Simulation summary

- MoVO5 (P4/n): PBE (remark: in its own antiferromagnetic order) magnetization M 0.00 Bohr magnetons per atom
- Li2WO6Te (P21/c), based on the r2SCAN crystal structure: r2SCAN0 theoretical min. direct gap 5.93 eV